{"formula": "ordered Mg₂Sn₀.₅Si₀.₅O₄", "sg": "C2/m", "case": "neutral Si self-interstitial, 28-atom cell", "xc": "HSE06", "largest shift of a host atom [Å]": 2.229}
{"formula": "ordered Sr₀.₅Ca₀.₅Ga₂O₄", "sg": "Imm2", "case": "neutral Sr self-interstitial, 28-atom cell", "xc": "HSE06", "largest shift of a host atom [Å]": 2.440}
{"formula": "lanthanum tin oxide La₁₀Sn₄O₃", "sg": "I4/mmm", "case": "neutral La self-interstitial, 34-atom cell", "xc": "r2SCAN", "largest shift of a host atom [Å]": 0.270}
{"formula": "nickel germanide Ni₈Ge", "sg": "I4/mmm", "case": "neutral H interstitial defect, 27-atom cell", "xc": "r2SCAN", "largest shift of a host atom [Å]": 0.037}
{"formula": "Zn₆S₅Se", "sg": "P1", "case": "neutral S self-interstitial, 36-atom cell", "xc": "r2SCAN", "largest shift of a host atom [Å]": 1.221}
{"formula": "molybdenum vanadium selenide MoV₃Se₈", "sg": "Pm", "case": "neutral B interstitial defect, 24-atom cell", "xc": "r2SCAN+rVV10", "remark": "doubtful", "largest shift of a host atom [Å]": 0.116}
{"formula": "tungsten molybdenum aluminum nitride W₂MoAl₃N₆", "sg": "P3m1", "case": "neutral antisite W on the Mo sublattice, 48-atom cell", "xc": "r2SCAN", "remark": "doubtful: the cells may differ in a second way, such as a distortion that only some of them made, so their differences needn't come from the stated change", "largest shift of a host atom [Å]": 0.209}
{"formula": "Cs₂WClBr₅", "sg": "I4mm", "case": "neutral W self-interstitial, 36-atom cell", "xc": "r2SCAN", "largest shift of a host atom [Å]": 1.081}
{"formula": "Y-Ag-Al compound YAg₄Al₈", "sg": "C2/m", "case": "neutral missing Ag atom, 26-atom cell", "xc": "r2SCAN", "largest shift of a host atom [Å]": 0.169}
{"formula": "W-Co-Ni compound WCo₃Ni₄", "sg": "I4/mmm", "case": "neutral H interstitial defect, 32-atom cell", "xc": "r2SCAN", "largest shift of a host atom [Å]": 0.037}
{"formula": "SrRh₆SiAs₃", "sg": "P6̄m2", "case": "neutral As self-interstitial, 33-atom cell", "xc": "r2SCAN", "largest shift of a host atom [Å]": 0.418}
{"formula": "SrRhF6", "sg": "R-3m", "case": "neutral F interstitial, 24-atom cell", "xc": "r2SCAN", "largest shift of a host atom [Å]": 0.620}